Calculations on aqueous [Ge(C2O4)2(OH)(H2O)]⁻ (octahedral, singlet, ligand bound by 4 carboxyl O; ligand, in any protonation state: oxalate) with B3LYP-D4/C-PCM with 12 explicit outer waters yield a mean germanium–carboxyl oxygen bond length of 1.934 Å, a mean Ge–OH bond distance of 1.814 Å, an average germanium–water bond length of 1.900 Å, a no. of H-bonds donated to outer H₂O of 3 and a number of hydrogen bonds accepted from outer-sphere water molecules of 8.
Calculations on an adlayer of atomic B on Rh(100) (1.16 nm² cell) with r²SCAN+rVV10//rev-vdW-DF2 (remark: the surface itself rearranges; lies above a mixture of thinner and denser layers in rev-vdW-DF2) yield a mean reaction energy per adsorbate for forming the adlayer from BH3(g) and H2(g), at 10.3 nm⁻² of -2.10 eV.